Simulation summary

Crystal	Case	Functional	Remark	Zirconium-91 principal hyperfine coupling (smallest in magnitude) [MHz]	Intermediate-magnitude principal value of the ⁹¹Zr hyperfine tensor [MHz]	A(⁹¹Zr) principal value (largest in magnitude) [MHz]
monoclinic ZrO2	Nb substitutional on Zr adjacent to a N substitutional on O (Nb(Zr)–N(O)), charge -1, spin 1/2, on the O site with 4 Zr at a mean 2.21 Å, about C1 symmetry, nucleus: Zr with 6 O at 2.07 to 2.31 Å and 1 N at 2.19 Å, 3.34 Å from the atom with the most spin	HSE06	hardly checked against measurements for such a metal; the isotropic part is numerically unsure by about 3 MHz; the isotropic part lacks core polarization	-3.30	-5.19	-7.11